Calculations on the recoil ejection of Br from the surface of amorphous HfO2 with 2 Br substituted for each O at 0.8 per nm², from the bare surface (kick along the outward normal to the Br atom, which has 2 Br-Hf bonds to the surface and lies 0.40 Å below the highest atom, 1.19 nm² cell at 0 K, one trajectory after a recoil of 6.696 eV) with r2SCAN molecular dynamics (remark: the fragment may still share charge with the slab where its flight was stopped; a learned potential made the glass) yield a kinetic energy of the Br along the normal (at 14.34 fs) of 6.05 eV, a kinetic energy of the Br along the normal (at 26.45 fs) of 5.21 eV, a kinetic energy of the Br along the normal (at 42.26 fs) of 4.26 eV, a kinetic energy of the Br along the normal (at 59.65 fs) of 3.47 eV, a kinetic energy of the Br along the normal (at 77.65 fs) of 2.86 eV and a kinetic energy of the Br along the normal (at 95.65 fs) of 2.41 eV.